[transition-state theory on ωB97M-V//r²SCAN+rVV10] OH-terminated amorphous SiO2 (4.1 OH nm⁻²), reaction O-[C3H9Si]* + HfCp2Me2 → O-Hf(C5H5)2Me* + [C3H9Si]Me (HfCp2Me2 = bis(cyclopentadienyl)dimethylhafnium) at a full inhibitor layer of (dimethylamino)trimethylsilane (bound by SiMe3(NMe2) + H* → SiC3H9* + C2H7N; 2.8 per nm²), lateral cell area 1.45 nm², under 10 Pa of gas (remark: not checked against measurements; a higher saddle may lie on the way; from a constrained structure, not a true saddle; one patch of a glass that a learned potential made; the slab has a lower form; with estimated vibrations): log k (base 10, k in s⁻¹) for the surface reaction from the adsorbed state at 250 °C = -16.3
[transition-state theory on optB88-vdW//r²SCAN+rVV10] clean ruthenium (0001) surface, reaction RuCp2 → C10H9Ru* + H* (by C-H scission; RuCp2 = bis(cyclopentadienyl)ruthenium) at a full inhibitor layer of butanethiol (bound by BuSH → C4H9S* + ½ H2; 5.7 per nm²), lateral cell area 1.57 nm², under 10 Pa of gas (remark: not checked against measurements; from a constrained structure, not a true saddle; with estimated vibrations): log k (base 10, k in s⁻¹) for the surface reaction from the adsorbed state at 250 °C = -48.4
[transition-state theory on HSE06-D3(BJ)//r²SCAN+rVV10] OH-terminated amorphous Al2O3 (7.2 OH nm⁻²), reaction O-H* + MoOCl4 → O-MoOCl3* + HCl at a full inhibitor layer of aniline (bound by aniline + OH* → C6H6N* + H2O; 4.5 per nm²), less one molecule per cell,, lateral cell area 1.11 nm², under 10 Pa of gas (remark: not checked against measurements; from a constrained structure, not a true saddle; one patch of a glass that a learned potential made; the slab has a lower form; the true top may be higher; with estimated vibrations): log k (base 10, k in s⁻¹) for the surface reaction from the adsorbed state at 400 °C = -1.0
[transition-state theory on rev-vdW-DF2//r²SCAN+rVV10] OH-terminated amorphous TiO2 (4.1 OH nm⁻²), reaction Ru(tmm)(CO)3 → Ru(tmm)(CO)2* + CO (Ru(tmm)(CO)3 = tricarbonyl(trimethylenemethane)ruthenium) at a full inhibitor layer of acetylacetone (enol) (bound by Hacac + OH* → C5H7O2* + H2O; 2.0 per nm²), lateral cell area 1.46 nm², under 10 Pa of gas (remark: not checked against measurements; an unconfirmed saddle; one patch of a glass that a learned potential made; with estimated vibrations): log k (base 10, k in s⁻¹) for the surface reaction from the adsorbed state at 250 °C = -7.5
[transition-state theory on optB88-vdW//r²SCAN+rVV10] pristine (100) surface of TiN, reaction [C4H9S]* + Mo(NMe2)4 → NMe2* + [C4H9S]Mo(NMe2)3 (Mo(NMe2)4 = tetrakis(dimethylamido)molybdenum) at a full inhibitor layer of butanethiol (bound by BuSH → C4H9S* + ½ H2; 5.6 per nm²), lateral cell area 1.78 nm², under 10 Pa of gas (remark: not checked against measurements; from a constrained structure, not a true saddle; its electronic state is in doubt; the reference layer relaxed to a lower form; with estimated vibrations): log k (base 10, k in s⁻¹) for the surface reaction from the adsorbed state at 250 °C = -63.7
[transition-state theory on rev-vdW-DF2//r²SCAN+rVV10] non-crystalline Si3N4 with 4.3 surface NH2 and 4.3 surface NH per square nanometer, reaction N-[C3H7Cl2Si]* + Ru(EtCp)2 → N-Ru(EtCp)* + [C3H7Cl2Si]EtCp (Ru(EtCp)2 = bis(ethylcyclopentadienyl)ruthenium) at a full inhibitor layer of trichloro(propyl)silane (bound by Si(nPr)Cl3 + H* → SiC3H7Cl2* + HCl; 2.6 per nm²), lateral cell area 1.16 nm², under 10 Pa of gas (remark: not checked against measurements; from a constrained structure, not a true saddle; its edge-sharing tetrahedra may be unusually reactive; one patch of a glass that a learned potential made; the slab has a lower form; with estimated vibrations): log k (base 10, k in s⁻¹) for the surface reaction from the adsorbed state at 250 °C = -45.7
[transition-state theory on optB88-vdW//r²SCAN+rVV10] OH-terminated amorphous HfO2 (6.7 OH nm⁻²), reaction O-H* + HfCp(NMe2)3 → O-Hf(C5H5)(NMe2)2* + HNMe2 (HfCp(NMe2)3 = (cyclopentadienyl)tris(dimethylamido)hafnium) at a full inhibitor layer of trimethoxy(propyl)silane (bound by Si(nPr)(OMe)3 + H* → SiC5H13O2* + CH4O; 2.5 per nm²), lateral cell area 1.19 nm², under 10 Pa of gas (remark: not checked against measurements; from a constrained structure, not a true saddle; one patch of a glass that a learned potential made; with estimated vibrations): log k (base 10, k in s⁻¹) for the surface reaction from the adsorbed state at 250 °C = -31.6
[transition-state theory on optB88-vdW//r²SCAN+rVV10] monoclinic ZrO2(-111), hydroxylated (4.5 bridging OH per nm²), reaction O-[C4H12NSi]* + Hf(NMe2)4 → O-Hf(NMe2)3* + [C4H12NSi]NMe2* (Hf(NMe2)4 = tetrakis(dimethylamido)hafnium) at a full inhibitor layer of bis(dimethylamino)dimethylsilane (bound by SiMe2(NMe2)2 + H* → SiC4H12N* + C2H7N; 2.3 per nm²), less one molecule per cell,, lateral cell area 1.33 nm², under 10 Pa of gas (remark: not checked against measurements; an unconfirmed saddle; with estimated vibrations): log k (base 10, k in s⁻¹) for the surface reaction from the adsorbed state at 250 °C = -22.4
[transition-state theory on optB88-vdW//r²SCAN+rVV10] bare Mo(110), reaction [C5H7O2]* + Mo(MeCp)(CO)2(NO) → [C5H7O2]Mo(MeCp)(CO)(NO)* + CO (Mo(MeCp)(CO)2(NO) = dicarbonyl(methylcyclopentadienyl)(nitrosyl)molybdenum) at a full inhibitor layer of acetylacetone (enol) (bound by Hacac → C5H7O2* + ½ H2; 3.3 per nm²), 1.54 nm² cell, gas at 10 Pa (remark: not checked against measurements; an unconfirmed saddle; with estimated vibrations): log k (base 10, k in s⁻¹) for the surface reaction from the adsorbed state at 250 °C = -14.3
[transition-state theory on optB88-vdW//r²SCAN+rVV10] clean copper (111) surface, reaction [C6H6N]* + Hf(NO3)4 → NO3* + [C6H6N]Hf(NO3)3 at a full inhibitor layer of aniline (bound by aniline → C6H6N* + ½ H2; 5.4 per nm²), less one molecule per cell,, lateral cell area 1.48 nm², under 10 Pa of gas (remark: not checked against measurements; a higher saddle may lie on the way; a surface atom is drawn up, over an unknown barrier; an unconfirmed saddle; with estimated vibrations): log k (base 10, k in s⁻¹) for the surface reaction from the adsorbed state at 250 °C = -10.2
[transition-state theory on rev-vdW-DF2//r²SCAN+rVV10] clean platinum (111) surface, reaction MoCl5 → MoCl4* + Cl* at a full inhibitor layer of acetylacetone (enol) (bound by Hacac → C5H7O2* + ½ H2; 2.4 per nm²), lateral cell area 1.67 nm², under 10 Pa of gas (remark: not checked against measurements; a higher saddle may lie on the way; a surface atom is drawn up, over an unknown barrier; an unconfirmed saddle; the inhibitors move aside, over an unknown barrier; with estimated vibrations): log k (base 10, k in s⁻¹) for the surface reaction from the adsorbed state at 400 °C = -2.2
[transition-state theory on ωB97M-V//r²SCAN+rVV10] AlN(0001) with a mixed 3:1 NH2:NH3 termination, one group on every top Al atom, reaction NH2* + BuPO3H2 → O2P(OH)Bu* + NH3 (BuPO3H2 = butylphosphonic acid), lateral cell area 1.00 nm², under 10 Pa of gas (remark: r2SCAN+rVV10 missed its lab check on sticking probabilities; a higher saddle may lie on the way; the polar slab has an unscreened field; with estimated vibrations): log k (base 10, k in s⁻¹) for the surface reaction from the adsorbed state at 250 °C = -14.8